formula & system & theory & remark & vacuum level relative to the Fermi level [eV] & work function change upon surface modification [eV] \\
\hline
Ag(111) + 3.5 F/nm² (adsorbed on the bare surface) & 0.86 nm² slab cell & r2SCAN+rVV10 & this method missed its lab check on level shifts & 5.57 & 1.07 \\